Computed values

monoclinic hafnia, defect pair of an interstitial N atom and an interstitial N atom, charge +1, spin 1/2, about C1 symmetry, nucleus: N with 1 N at 1.31 Å, 1 O at 1.38 Å and 3 Hf at 2.12 to 2.87 Å, part of the defect and with the most spin by DD-PBE0 on HSE06 geometries (remark: this charge is never the stable one) => a_iso(¹⁴N) 63.6 MHz, axial part b of the ¹⁴N hyperfine interaction (A∥ = a_iso + 2b) 22.8 MHz, ¹⁴N nuclear quadrupole coupling constant 5.39 MHz, ∫(ρ↑ − ρ↓) dV over the atom's Voronoi cell 0.377 electrons
β-silicon nitride, defect pair of a B atom occupying a Si lattice site and an O atom occupying a N lattice site, charge -1, spin 1/2, on the N site with 3 Si at a mean 1.74 Å, about C1 symmetry, nucleus: N with 1 B at 1.54 Å and 2 Si at 1.70 to 1.71 Å, 1.54 Å from the atom with the most spin by PBEsol on HSE06 geometries (remark: this charge is never the stable one) => a_iso(¹⁴N) 14.0 MHz, axial part b of the ¹⁴N hyperfine interaction (A∥ = a_iso + 2b) 1.77 MHz, ¹⁴N nuclear quadrupole coupling constant -2.26 MHz, ∫(ρ↑ − ρ↓) dV over the atom's Voronoi cell 0.045 electrons
wurtzite aluminum nitride (P6₃mc, #186), defect pair of a C atom occupying a N lattice site and a vacant N site, charge -1, spin 1/2, about Cs symmetry, nucleus: N with 4 Al at 1.87 to 1.89 Å, 4.49 Å from the atom with the most spin by HSE06 => a_iso(¹⁴N) 25.0 MHz, axial part b of the ¹⁴N hyperfine interaction (A∥ = a_iso + 2b) 2.44 MHz, ¹⁴N nuclear quadrupole coupling constant -0.09 MHz, ∫(ρ↑ − ρ↓) dV over the atom's Voronoi cell 0.056 electrons, s-projected spin magnetization within the atom's PAW sphere 0.008 electrons, integrated p spin density inside the atomic PAW sphere 0.030 electrons
wurtzite gallium(III) nitride, Na atom occupying a Ga lattice site, charge 0, spin 1, about Cs symmetry, nucleus: N with 3 Ga at 1.94 to 1.96 Å and 1 Na at 2.25 Å, with the most spin, mean of 2 alike by PBEsol on HSE06 geometries => a_iso(¹⁴N) 7.10 MHz, axial part b of the ¹⁴N hyperfine interaction (A∥ = a_iso + 2b) 11.7 MHz, ¹⁴N nuclear quadrupole coupling constant 1.53 MHz, ∫(ρ↑ − ρ↓) dV over the atom's Voronoi cell 0.513 electrons
sinoite (disilicon dinitride oxide), oxygen–silicon divacancy, charge -3, spin 1/2, about C1 symmetry, nucleus: N with 3 Si at 1.72 to 1.74 Å, 1.74 Å from the atom with the most spin by HSE06 => a_iso(¹⁴N) 23.3 MHz, axial part b of the ¹⁴N hyperfine interaction (A∥ = a_iso + 2b) 3.22 MHz, ¹⁴N nuclear quadrupole coupling constant -2.26 MHz, EFG asymmetry (Vxx − Vyy)/Vzz 0.14, ∫(ρ↑ − ρ↓) dV over the atom's Voronoi cell 0.064 electrons, s-projected spin magnetization within the atom's PAW sphere 0.008 electrons
wurtzite zinc(II) oxide, defect pair of a N atom occupying an O lattice site and a vacant Zn site, charge +1, spin 1, about C1 symmetry, nucleus: N with 1 O at 1.24 Å and 3 Zn at 2.14 to 2.19 Å, part of the defect and with the most spin by HSE06 => a_iso(¹⁴N) 11.5 MHz, axial part b of the ¹⁴N hyperfine interaction (A∥ = a_iso + 2b) -12.1 MHz, ¹⁴N nuclear quadrupole coupling constant 1.88 MHz, EFG asymmetry (Vxx − Vyy)/Vzz 0.11, ∫(ρ↑ − ρ↓) dV over the atom's Voronoi cell 0.866 electrons, s-projected spin magnetization within the atom's PAW sphere 0.018 electrons
m-zirconium dioxide, defect pair of a N atom occupying an O lattice site and an interstitial H atom, charge +1, spin 1/2, on the O site with 3 Zr at a mean 2.09 Å, about C1 symmetry, nucleus: N with 1 H at 1.03 Å and 3 Zr at 2.21 to 2.37 Å, part of the defect and with the most spin by r²SCAN on HSE06 geometries (remark: this charge is never the stable one; in a test radical the isotropic part was over 25% off the all-electron value) => a_iso(¹⁴N) 46.2 MHz, axial part b of the ¹⁴N hyperfine interaction (A∥ = a_iso + 2b) 37.5 MHz
BN (F-43m), interstitial N, charge 0, spin 1/2, about D2 symmetry, nucleus: N with 1 N at 1.27 Å and 2 B at 1.44 Å, part of the defect and with the most spin, mean of 2 alike by PBEsol on HSE06 geometries => a_iso(¹⁴N) 5.66 MHz, axial part b of the ¹⁴N hyperfine interaction (A∥ = a_iso + 2b) 21.3 MHz, ¹⁴N nuclear quadrupole coupling constant -4.06 MHz, ∫(ρ↑ − ρ↓) dV over the atom's Voronoi cell 0.347 electrons
alpha-aluminum oxide (R3̄c, #167), defect pair of a C atom occupying an Al lattice site and a N atom occupying an O lattice site, charge +1, spin 1/2, about C1 symmetry, nucleus: N with 1 C at 1.33 Å and 2 Al at 2.05 to 2.13 Å, part of the defect and with the most spin by PBEsol on HSE06 geometries (remark: this charge is never the stable one) => a_iso(¹⁴N) 17.8 MHz, axial part b of the ¹⁴N hyperfine interaction (A∥ = a_iso + 2b) 25.0 MHz, ¹⁴N nuclear quadrupole coupling constant -3.15 MHz, ∫(ρ↑ − ρ↓) dV over the atom's Voronoi cell 0.484 electrons
zinc-blende gallium(III) arsenide (F4̄3m, #216), defect pair of a N atom occupying an As lattice site and a vacant As site, charge 0, spin 1/2, about C1 symmetry, nucleus: N with 4 Ga at 2.04 to 2.07 Å, part of the defect, 2.07 Å from the atom with the most spin by r²SCAN on HSE06 geometries (remark: this charge is never the stable one; in a test radical the isotropic part was over 25% off the all-electron value) => a_iso(¹⁴N) 37.1 MHz, axial part b of the ¹⁴N hyperfine interaction (A∥ = a_iso + 2b) 3.23 MHz